| Crystal | Space group | Functional | Result |
|---|---|---|---|
| Be16TeSe7S8 | #121 | r2SCANh | calculated band gap with spin-orbit coupling 3.13 eV; density 3.50 g/cm³; energy above competing phases 33 meV/atom |
| SrMg7Zn24O32 | #1 | r2SCANh | calculated band gap with spin-orbit coupling 2.72 eV; density 5.08 g/cm³; energy above competing phases 39 meV/atom |
| Bi7Cd16AlSb8O48 | #146 | r2SCANh | calculated band gap with spin-orbit coupling 3.06 eV; density 7.80 g/cm³; energy above competing phases 55 meV/atom |
| Ag4Ta7NbF48 | #1 | HSE06 | calculated band gap with spin-orbit coupling 3.21 eV |
| Bi16Zr7TiO40 | #8 | r2SCANh | calculated band gap with spin-orbit coupling 2.09 eV; density 9.19 g/cm³; energy above competing phases 82 meV/atom |
| Mg8Hg4Zn4TeS15 | #8 | r2SCANh | calculated band gap with spin-orbit coupling 2.25 eV; density 4.21 g/cm³; energy above competing phases 62 meV/atom |
| BiO(CH4N2)(CH4PO3N2)(CH5PO3N2)2(OH)2 | #1 | HSE06+D3 | calculated band gap with spin-orbit coupling 3.81 eV; density 2.46 g/cm³; energy above competing phases 225 meV/atom |
| Ag16BiGa7Al8Se32 | #82 | HSEsol | calculated band gap with spin-orbit coupling 1.36 eV; density 5.48 g/cm³; energy above competing phases 15 meV/atom |
| Mg16Cd7GeTe8Se16 | Pm | HSEsol | calculated band gap with spin-orbit coupling 1.79 eV; density 4.27 g/cm³; energy above competing phases 77 meV/atom |
| Ba15CdHf4Ti12O48 | #8 | HSE06 | calculated band gap with spin-orbit coupling 4.09 eV; density 6.62 g/cm³; energy above competing phases 16 meV/atom |
| Ag12GaAl11Se12S12 | #1 | r2SCANh | calculated band gap with spin-orbit coupling 2.66 eV; density 4.54 g/cm³; energy above competing phases 8 meV/atom |
| Sc12Al11SbN24 | Pm | HSE06 | calculated band gap with spin-orbit coupling 1.98 eV; density 3.64 g/cm³; energy above competing phases 253 meV/atom |